crystal	symmetry	theory	E_form [eV atom⁻¹]
CoFePtNi9	#99	MACE-MPA-0 (machine-learned potential)	-0.04